DFT results

BEEF-vdW run on orthorhombic Tb4GaSbS9 (space group Aea2) finished: heat of formation = -1.6 eV per atom
BEEF-vdW run on Cs2AgBiBr6 double perovskite finished: heat of formation = -1.2 eV per atom
r2SCAN+D4 run on K3CdB5O10 (space group P21/c) finished: heat of formation = -2.4 eV per atom
AM05 run on Cr3Si (space group Pm-3n) finished: heat of formation = -0.4 eV per atom [measured: formation enthalpy = -30 kcal/mol, or -0.325 eV/atom (298 K)]